HSE06 gives the Ce_Si defect (site 2 of 5) in GeN₈Si₅ (space group Cc) (site fraction 1/10) a calculated maximum gap around the Fermi energy of 3.623 eV and a calculated energy gap between occupied and unoccupied states of 3.623 eV.
LDA predicts that the Alᵢ⁰ defect in Al₂NP (space group P3m1) (36-atom host supercell) has a calculated maximum gap around the Fermi energy of 0.292 eV and a calculated energy gap between occupied and unoccupied states of 0.000 eV.